{"compound": "ottemannite Sn2S3", "method": "PBEsol, with HSE06's band energies", "acoustic scattering fraction of the p-type resistivity ρ_ac/ρ (nearest 5%) [%]": 5, "hole transport relaxation time τ_h [fs]": 16, "μ_h (best axis, full matrix elements) [cm²/(V s)]": 51, "p-type Seebeck coefficient magnitude predicted by that model for 10¹⁸ carriers/cm³ [μV/K]": 480, "valence-band DOS mass m*_DOS based on HSE06 band energies [mₑ]": 1.36, "p-type weighted mobility μ_p(m_d*/m_0)^(3/2) [cm²/(V s)]": 55}
{"compound": "sinhalite (MgAlO(BO3))", "method": "G0W0@r²SCAN", "calculated direct bandgap E_g,dir (G0W0 with SOC) [eV]": 8.05, "calculated energy difference between the lowest direct and fundamental quasiparticle gaps (G₀W₀ including spin–orbit coupling) [eV]": 0.00}
{"compound": "CaGd2Te4", "space_group": "P2/m", "method": "r2SCAN", "heat of formation [eV atom⁻¹]": -1.7}
{"compound": "LaP7", "space_group": "P21/c", "method": "an independent-particle absorption spectrum (r²SCAN, shifted to HSE06's gap)", "calculated absorption onset offset E_onset − E_g [eV]": 0.22}